DFT results

Formula & Symmetry & Case & Theory & Remark & Result & lab value \\
\hline
WAg & No. 67 & - & MACE-MPA-0 (machine-learned potential) & - & volume 16.9 Å³ per atom & - \\
Pb4MgSe3S2 & No. 1 & - & WC & doubtful: it includes the strain energy of another functional's geometry & mixing enthalpy with respect to I4 Pb4MgS5 and I4 Pb4MgSe5 3.901 meV per atom & - \\
Ca3Au2Zn2Sb4 & No. 164 & neutral antisite antimony on the zinc sublattice, 44-atom cell, chemical potentials of the pure elements & DFT-HSE06 & doubtful: it includes the strain energy of another functional's geometry & E_form 1.87 eV & - \\
gallium-III & - & (110) surface, film thickness 10.0 Å & DFT-r2SCAN & - & γ_surf 0.62 J/m² & Ga (Cmce): mean surface energy = 0.77 J/m² (293 K) \\
Sr2OPo & No. 129 & (100) surface, film thickness 9.6 Å & DFT-HSE06 & - & VBM depth below vacuum 3.96 eV & - \\
LaYSbTe & No. 160 & neutral tellurium vacancy defect, calculated in a cell of 28 atoms & MS-B86bl & - & near-Fermi-level density of states (DOS, window half-width ≈ 0.4 eV) 0.456 states/eV per atom & - \\
NbRh5In4 & No. 123 & (101) surface, film thickness 11.9 Å & DFT-HSE06 & - & calculated bandgap 0.00 eV & - \\
Ta5VC3 & No. 156 & neutral vanadium vacancy defect, 36-atom cell, chemical potentials of the pure elements & DFT-r2SCAN & - & E_form 4.72 eV & - \\
RuFeIr4 & No. 47 & (110) surface, film thickness 6.5 Å & TASK & - & total magnetic moment per atom 0.53 μB/atom & - \\
Cd6S5Se & No. 1 & phosphorus-for-sulfur substitution (site 5 of 5), 1/10 substitution & DFT-r2SCAN & doubtful: the moment doesn't fit the electron count, so bands are partly filled on this k-mesh & net spin magnetisation per cell 0.883 μB; maximum site-projected spin moment 0.217 μB & - \\
Ta2NbW9 & No. 71 & - & DFT-r2SCAN & - & formation enthalpy -0.08 eV per atom & - \\
Ta5WTiC7 & No. 160 & - & DFT-PBEsol & - & formation enthalpy -0.61 eV per atom & - \\
Ca3Ag2 & No. 127 & (100) surface, film thickness 16.0 Å & vdW-DF-cx & doubtful: it includes the strain energy of another functional's geometry & γ_surf 0.78 J/m² & - \\
A15 Mo3Pt & Pm-3n & V substituting for Mo, 1 in 24 & DFT-PBEsol & - & near-Fermi-level density of states (DOS, window half-width ≈ 0.4 eV) 1.000 states/eV per atom & - \\
In2NP & P3m1 & neutral H interstitial, 32-atom cell & DFT-r2SCAN & - & maximum host-atom displacement Δr_max 0.599 angstrom & - \\
TaCo3 & No. 194 & (0001) surface, film thickness 10.3 Å & HSE03 & - & E_vac − EF 4.82 eV & - \\
Sc6Cu5Zn & No. 65 & (010) surface, film thickness 6.8 Å & PET-MAD-S 1.6 (machine-learned potential) & - & γ_surf 1.47 J/m² & - \\
NbCrN & No. 129 & tungsten-for-chromium substitution, 1/8 substitution & DFT-HSE06 & - & substitution energy E_sub -0.76 eV & - \\
BaSr3Sn2O8 & No. 8 & - & DFT-HSE06 & - & calculated bandgap 4.49 eV & - \\
Cs2AsTe3 & P21/c & neutral Cs vacancy (7-fold site), 24-atom cell, from the pure elements & DFT-PBEsol & - & E_form 2.78 eV & - \\
CaLa2Pt2 & No. 127 & - & r2SCAN+SOC & doubtful: it includes the strain energy of another functional's geometry & formation enthalpy -0.99 eV per atom & - \\
Sn2ZrF8 & No. 12 & gold-for-tin substitution, 1/6 substitution & rVV10 & - & net spin magnetisation per cell 1 μB; maximum site-projected spin moment 0.391 μB & - \\
SrSn2Se3 & P-3m1 & (10-10) surface, 3.7 Å film & DFT-HSE06 & - & calculated bandgap 1.08 eV & - \\
SrSn2O3 & No. 63 & - & DFT-HSE06 & - & effective mass of electrons 0.20 mₑ & - \\
W3MoSSe7 & No. 6 & bismuth-for-selenium substitution (site 6 of 7), 1/14 substitution & DFT-r2SCAN & doubtful: it includes the strain energy of another functional's geometry & substitution energy E_sub 2.33 eV & - \\
K2MnI5 & No. 107 & (100) surface, film thickness 12.5 Å & vdW-DF & - & total magnetic moment per atom 0.50 μB/atom & - \\
Si3C & P-6m2 & - & N12 & doubtful: it includes the strain energy of another functional's geometry & formation enthalpy 0.41 eV per atom & - \\
BeZnGe2As4 & No. 82 & - & HISS & - & calculated bandgap 1.58 eV & - \\
delta-AuSn & No. 194 & yttrium-for-gold substitution, 1/16 substitution & DFT-PBEsol & - & near-Fermi-level density of states (DOS, window half-width ≈ 0.4 eV) 0.387 states/eV per atom & - \\
Ni2AuSn & No. 139 & arsenic-for-tin substitution, 1/8 substitution & SG4 & doubtful: it includes the strain energy of another functional's geometry & substitution energy E_sub 0.61 eV & - \\
Bi4Ta2O11 & No. 2 & - & DFT-HSE06 & - & calculated maximum bandgap in the neighbourhood of the Fermi energy 4.113 eV; calculated E_LUMO − E_HOMO 4.113 eV & - \\
MgIn2As2 & No. 194 & (0001) surface, film thickness 8.6 Å & HSE12s & - & E_vac − EF 4.02 eV & - \\